* diamond cubic Si [Fd$\bar{3}$m], interstitial Hf, charge +2, spin 1, about C3v symmetry, nucleus: Si with 4 Si at 2.33 to 2.36 Å, 4.85 Å from the atom with the most spin, mean of 3 alike: PBEsol on HSE06 geometries (remark: the ground state is unsure) spin-up minus spin-down electron count in the atom's Voronoi cell 0.014 electrons